First-principles data

Q: What does HSE06 give for interstitial As in rhombohedral Bi2Te3 (R-3m) (with the pure elements as reservoirs) (remark: a lower state may be missing; not checked against measurements)?
A: The midgap formation energy is 1.70 eV and the E_form at the VBM (q = +3) is 0.40 eV.

Q: What does r2SCAN+rVV10 with HSE06 band edges give for an I atom occupying a S lattice site in Ge4SeS3 (P-1) (ordered alloy, 2i site 3-fold coordinated by Ge, average bond length 2.43 Å, elemental reservoirs) (remark: not converged with the cell's size; not checked against measurements)?
A: The midgap formation energy is 1.21 eV and the lowest-formation-energy charge state at midgap is 1 e.

Q: What does rev-vdW-DF2 with HSE06 band edges give for a Sc atom occupying an Y lattice site in Y3Al5O12 garnet (using elemental reference phases for the atomic chemical potentials) (remark: not checked against measurements)?
A: The midgap formation energy is 0.68 eV and the lowest-formation-energy charge state at midgap is 0.00 e.

Task: estimate the r2SCAN+rVV10 with HSE06 band edges result for a Ba atom occupying a Ga lattice site in GaAlSb2 (P-4m2) (ordered alloy, chemical potentials referenced to the elemental phases) (remark: not converged with the cell's size; not checked against measurements).
Answer: midgap formation energy 0.64 eV and lowest-formation-energy charge state at midgap -1 e

Q: What does r2SCAN with HSE06 band edges give for a Fe atom occupying a Li lattice site in ferroelectric LiNbO3 (using elemental reference phases for the atomic chemical potentials) (remark: not checked against measurements)?
A: The midgap formation energy is 0.56 eV and the lowest-formation-energy charge state at midgap is 2 e.

Task: estimate the HSE06 result for interstitial Ar in wurtzite CdSe (using elemental reference phases for the atomic chemical potentials) (remark: a lower state may be missing; not checked against measurements).
Answer: midgap formation energy 2.16 eV, lowest-formation-energy charge state at midgap 0.00 e and E_form at the VBM (q = 0) 2.16 eV

Q: What does rev-vdW-DF2 with HSE06 band edges give for an Er atom occupying a Pb lattice site in galena (PbS) (using elemental reference phases for the atomic chemical potentials) (remark: the guest's 4f shell is frozen; not checked against measurements)?
A: The midgap formation energy is -3.74 eV and the lowest-formation-energy charge state at midgap is 1 e.

Q: What does HSE06 give for Ru on Mg's site in MgZn7Se8 (F-43m) (an ordered alloy, with the pure elements as reservoirs) (remark: a hybrid suits this metal reservoir poorly; not checked against measurements)?
A: The midgap formation energy is 3.81 eV, the lowest-formation-energy charge state at midgap is 0.00 e, the E_form at the VBM (q = +2) is 2.40 eV, the E_form at the VBM (q = +1) is 2.86 eV, the E_form at the VBM (q = 0) is 3.81 eV and the E_form at the VBM (q = -1) is 5.75 eV.

Task: estimate the rev-vdW-DF2 with HSE06 band edges result for a Ge atom occupying a Te lattice site in Mg3CdTe4 (P-43m) (ordered alloy, chemical potentials referenced to the elemental phases) (remark: not checked against measurements).
Answer: midgap formation energy 3.43 eV and lowest-formation-energy charge state at midgap 0.00 e

Q: What does HSE06 give for interstitial Ar in B20 RuSi (using elemental reference phases for the atomic chemical potentials) (remark: an unsure finite-size correction; a lower state may be missing; not checked against measurements)?
A: The midgap formation energy is 12.98 eV, the lowest-formation-energy charge state at midgap is 0.00 e, the E_form at the VBM (q = +2) is 12.41 eV, the E_form at the VBM (q = +1) is 12.67 eV and the E_form at the VBM (q = 0) is 12.98 eV.

Task: estimate the rev-vdW-DF2 with HSE06 band edges result for a Ni atom occupying an Al lattice site in Al8SbAs7 (F-43m) (ordered-alloy host, Wyckoff position 16e, coordinated by 3 As and 1 Sb (mean bond length 2.49 Å), elemental reservoirs) (remark: not checked against measurements).
Answer: midgap formation energy 1.87 eV and lowest-formation-energy charge state at midgap 0.00 e

Q: What does HSE06 give for a Ce atom occupying an Al lattice site in rhombohedral LaAlO3 (R-3c) (using elemental reference phases for the atomic chemical potentials) (remark: a hybrid suits this metal reservoir poorly; not checked against measurements)?
A: The midgap formation energy is 1.98 eV, the lowest-formation-energy charge state at midgap is 1 e, the E_form at the VBM (q = +1) is -0.76 eV and the E_form at the VBM (q = 0) is 3.42 eV.

Task: estimate the r2SCAN+rVV10 with HSE06 band edges result for a Li atom occupying a Ga lattice site in zinc-blende GaSb (using elemental reference phases for the atomic chemical potentials) (remark: an unsure finite-size correction; not checked against measurements).
Answer: midgap formation energy 0.37 eV and lowest-formation-energy charge state at midgap -2 e